DFT results

LuAlSi (Cmcm), (100) facet, 7.9 Å film / r2SCAN+SOC (remark: doubtful) / density of states within about 0.2 eV of the Fermi energy 0.436 states/eV per atom
YHfSb, (100)-cut slab, about 8 Å thick (on the ordered crystal's own axes), with Sc for the outermost Y / HSE / density of states within about 0.2 eV of the Fermi energy 0.960 states/eV per atom
Mg4IrPtSi2 (P-6m2) / rMS-RPBEl / density of states within about 0.2 eV of the Fermi energy 0.159 states/eV per atom
SrRuSi3 (I4mm), (100) surface, 4.2 Å film / r²SCAN / density of states within about 0.2 eV of the Fermi energy 0.631 states/eV per atom
Ti4IrCu (P4/mmm), (110) facet, 8.5 Å film / LDA / density of states within about 0.2 eV of the Fermi energy 1.133 states/eV per atom
RhNi4 (I4/m), (110) facet, 11.9 Å film / HSE (remark: doubtful: the cells may be in different spin or electronic states, so their differences needn't come from the stated change) / density of states within about 0.2 eV of the Fermi energy 0.259 states/eV per atom / spin polarization ratio near the Fermi energy -12.86 % / maximum site-projected spin moment 1.133 μB
TiTaNi2Si2 (Amm2), (010) facet, 3.9 Å film / LDA / density of states within about 0.2 eV of the Fermi energy 1.143 states/eV per atom
Ti2TaFe (P4/mmm), (110) facet, 8.4 Å film / BEEF-vdW / density of states within about 0.2 eV of the Fermi energy 0.977 states/eV per atom
PdNi4Cu4 (I4/mmm), (001) facet, 7.1 Å film / HSEsol / density of states within about 0.2 eV of the Fermi energy 0.242 states/eV per atom / maximum site-projected spin moment 0.999 μB
CeOs2Si2 (I4/mmm) / BEEF-vdW / density of states within about 0.2 eV of the Fermi energy 1.301 states/eV per atom
Sc2FeAl4Ge2 (I4/mmm), (100) facet, 8.0 Å film / EV93 (remark: doubtful) / density of states within about 0.2 eV of the Fermi energy 0.525 states/eV per atom / spin polarization ratio near the Fermi energy -7.40 % / maximum site-projected spin moment 2.084 μB
Au5Al, (10-10) film, about 13 Å thick ({11-20} on the underlying hexagonal axes) / HISS / density of states within about 0.2 eV of the Fermi energy 0.263 states/eV per atom
Zr4Zn3Al (P4/mmm), (110) facet, 6.5 Å film / GGA-PBEsol / density of states within about 0.2 eV of the Fermi energy 1.047 states/eV per atom
Au2Sn2Sb (Cmc21), (010) facet, 6.3 Å film / HSE12s (remark: doubtful) / density of states within about 0.2 eV of the Fermi energy 0.457 states/eV per atom
LaZnSi (I41md), (110) facet, 4.5 Å film / r2SCAN+SOC / density of states within about 0.2 eV of the Fermi energy 0.608 states/eV per atom
Mg4In5Ga (P4/mmm) / HSE / density of states within about 0.2 eV of the Fermi energy 0.334 states/eV per atom